gas-phase dissociative ionization e⁻ + GeCl2(OEt) → GeCl(OEt)⁺ + Cl + 2 e⁻; CCSD(T)//ωB97X-D3(BJ) (remark: not checked against measurements); thermochemical threshold E$_{th}$(0 K): 11.37 eV
gas-phase dissociative electron attachment e⁻ + ScCl3(NCMe) → ScCl2(NCMe)⁻ (rearranged) + Cl, NCMe: acetonitrile; CCSD(T)//ωB97X-D3(BJ) (remark: not checked against measurements); thermochemical threshold E$_{th}$(0 K): 1.55 eV
gas-phase dissociative ionization e⁻ + SbMe2(OiPr) → SbMe2⁺ + OiPr + 2 e⁻; ωB97M-V//ωB97X-D3(BJ) (remark: not checked against measurements); thermochemical threshold E$_{th}$(0 K): 10.48 eV
gas-phase dissociative ionization e⁻ + Hf(CF3)(NMe2)3 → Hf(NMe2)3 + CF3⁺ + 2 e⁻; r2SCAN-D4//ωB97X-D3(BJ) (remark: not checked against measurements); thermochemical threshold E$_{th}$(0 K): 12.65 eV
gas-phase dissociative ionization e⁻ + AlMe3(thf) → AlMe2(thf)⁺ + CH3 + 2 e⁻, thf: tetrahydrofuran; CCSD(T)//ωB97X-D3(BJ) (remark: not checked against measurements); thermochemical threshold E$_{th}$(0 K): 8.17 eV
the gas-phase ion-pair formation e⁻ + ZnCl2(NCMe) → ZnCl(NCMe)⁺ + Cl⁻ + e⁻, NCMe: acetonitrile; CCSD(T)//ωB97X-D3(BJ) (remark: not checked against measurements); thermochemical threshold E$_{th}$(0 K): 6.87 eV
gas-phase ion-pair formation e⁻ + Ru(CO)(tBu-dad) → Ru(CO)⁺ + tBu-dad⁻ + e⁻, tBu-dad: 1,4-di-tert-butyl-1,4-diazabutadiene; r2SCAN-D4//ωB97X-D3(BJ) (remark: not checked against measurements; a ground state's spin is unsure); thermochemical threshold E$_{th}$(0 K): 10.43 eV
gas-phase dissociative ionization e⁻ + TiH(vinyl)3 → Ti(vinyl)3⁺ + H + 2 e⁻; PBE0-D3(BJ)//ωB97X-D3(BJ) (remark: not checked against measurements); thermochemical threshold E$_{th}$(0 K): 8.55 eV
gas-phase dissociative electron attachment e⁻ + Cu(acac)(py) → Cu(py)⁻ (as loosely held pieces) + acac, acac: acetylacetonato, py: pyridine; r2SCAN-D4//ωB97X-D3(BJ) (remark: not checked against measurements); thermochemical threshold E$_{th}$(0 K): 3.41 eV
the gas-phase dissociative electron attachment e⁻ + PMe2(NEtMe) → PMe2⁻ + NEtMe; CCSD(T)//ωB97X-D3(BJ) (remark: not checked against measurements); thermochemical threshold E$_{th}$(0 K): 2.36 eV
gas-phase dissociative ionization e⁻ + AsCl2(OiPr) → AsCl(OiPr) + Cl⁺ + 2 e⁻; B2GP-PLYP-D3(BJ)//ωB97X-D3(BJ) (remark: not checked against measurements); thermochemical threshold E$_{th}$(0 K): 16.24 eV
gas-phase dissociative electron attachment e⁻ + AsMe2(NEt2) → AsMe2⁻ + NEt2; PBE0-D3(BJ)//ωB97X-D3(BJ) (remark: not checked against measurements); thermochemical threshold E$_{th}$(0 K): 1.68 eV